[harmonic transition-state theory on RPBE//rev-vdW-DF2] the reaction O2* → 2 O* on Rh(111) precovered with 6.0 O per nm², 1.01 nm² cell: base-10 logarithm of the forward reaction rate constant in s⁻¹ at 200 °C = 8.6, base-10 logarithm of the forward reaction rate constant in s⁻¹ at 300 °C = 9.4, base-10 logarithm of the forward reaction rate constant in s⁻¹ at 400 °C = 9.9, lg(k_rev/s⁻¹) at 300 °C, site-normalised, unit coverages = -5.8
[ωB97X-D3(BJ)] gaseous POCl3⁻, doublet, anion of: phosphoryl chloride: P–O interatomic distance = 1.469 angstrom, minimum P–Cl distance between central atom and ligand = 2.111 angstrom, longest P–Cl distance from the central atom to a ligand = 2.278 angstrom, minimum bond angle θ(Cl–P–Cl) = 98 deg, largest Cl–P–Cl bond angle = 135 deg, narrowest Cl–P–O angle = 107 deg
[r2SCAN-D4//ωB97X-D3(BJ)] gas-phase dissociative electron attachment e⁻ + PMe3 → PMe2⁻ + CH3 (remark: not checked against measurements): thermochemical threshold at 0 K = 2.36 eV
[transition-state theory on optB88-vdW//r2SCAN+rVV10] amorphous SiO2 with 4.1 OH per nm², bis(cyclopentadienyl)cobalt adsorbed on a full inhibitor layer of (dimethylamino)trimethylsilane (bound by SiMe3(NMe2) + H* → SiC3H9* + C2H7N; 2.8 per nm²), 1.45 nm² cell (remark: not checked against measurements; one patch of a glass that a learned potential made; the slab has a lower form; with estimated vibrations): Arrhenius desorption activation energy of the intact molecule at 250 °C = 0.60 eV, log10 of the first-order rate constant for molecular desorption in s⁻¹ at 150 °C = 9.0, log10 of the first-order rate constant for molecular desorption in s⁻¹ at 250 °C = 10.4, log10 of the first-order rate constant for molecular desorption in s⁻¹ at 350 °C = 11.3